compound & space group & system & functional & minimum Sb–Zn interatomic distance in charge state -1 [Å] & distance of the Sb atom from the lattice site, charge -1 [Å] \\
\hline
zinc-blende SZn & F$\bar{4}$3m, no. 216 & Sb dopant on a S site & DD-RSH-CAM & 2.47 & 0.01 \\